## Sn$_{6}$S$_{2}$SeTe$_{3}$ [C2/m]
SevenNet-0 (machine-learned potential) results
volume: 29.2 Å³/atom

## Ir$_{3}$MnLa$_{2}$P$_{4}$ [P$\bar{4}$m2], Ti$_{Mn}$, 1/4 substitution
r2SCAN meta-GGA results
a-axis lattice constant: 4.225 Å
lattice constant c: 9.718 Å
relative change in volume per atom: 3.371 %

## IrRh2CoAl4 [R-3m], (10-10) surface, 3.6 Å film
DFT (PBEsol) results
work function: 4.56 eV

## NpOSe [P4/nmm]
PBEsol+SOC results
largest on-site spin moment: 2.802 μB
magnitude of the largest atomic orbital magnetic moment: 2.422 μB

## 1T-PtSe$_{2}$, Fe$_{Pt}$, 1/9 substitution
rev-vdW-DF2 results
ΔE$_{sub}$: 0.33 eV

## gamma-CuBe(1 1 0) slab, 3.8 Å slab
r2SCAN+D4 results
remark: doubtful
density of electronic states g(E) within roughly 0.2 eV on either side of the Fermi level: 0.429 states/eV per atom

## SnCdPb$_{2}$Te$_{4}$ [P4mm], Cl$_{Te}$ (next to 1 Cd, 1 Pb and 4 Sn), 1/16 substitution
r2SCAN meta-GGA results
ΔE$_{sub}$: -0.51 eV

## TiSi$_{6}$C$_{7}$ [Imm2]
PET-MAD-S 1.6 (machine-learned potential) results
bulk modulus B$_{0}$: 206 GPa

## Ir$_{3}$MnNb$_{2}$ [P2/m]
DFT (PBEsol) results
remark: doubtful: it relaxed to a cell whose proportions differ from the given one's by over 8%
magnetization M: 0.14 μB/atom

## Sn$_{4}$CdTe$_{5}$ [I4/mmm]
HSE06 hybrid DFT results
density of electronic states g(E) within roughly 0.2 eV on either side of the Fermi level: 0.052 states/eV per atom

## InCuSSe [I2$_{1}$2$_{1}$2$_{1}$], Pb$_{Cu}$, 1/8 substitution
r2SCAN meta-GGA results
a-axis lattice constant: 5.767 Å
b-axis length: 5.752 Å
lattice constant c: 11.59 Å
mean distance between the dopant and its 4 nearest neighbours: 2.851 Å
relative change in volume per atom: 5.239 %

## ordered Hf$_{0.5}$Zr$_{0.5}$N(11$\bar{2}$0) slab [P6$_{3}$/mmc], 7.9 Å slab
GAM results
density of electronic states g(E) within roughly 0.2 eV on either side of the Fermi level: 0.369 states/eV per atom

## AgTeO$_{3}$ [P2$_{1}$/m], Br$_{Te}$ (6-fold site), 1/8 substitution
r2SCAN+D3(BJ)-ATM results
remark: doubtful: it includes the strain energy of another functional's geometry
ΔE$_{sub}$: 6.38 eV

## InPt$_{2}$Sc$_{3}$(1 0 1) slab [P4/mmm], 12.6 Å slab
r2SCAN meta-GGA results
work function: 3.77 eV

## ordered Mg$_{0.5}$Zn$_{0.5}$Se [P3m1]
LDA (VWN) results
calculated largest E$_{g}$ near the Fermi energy: 1.434 eV
calculated energy separation between the highest filled and lowest empty states: 1.434 eV

## ScSeS(1 0 0) slab [P$\bar{1}$], 14.9 Å slab
r2SCAN meta-GGA results
specific surface energy: 0.70 J/m^2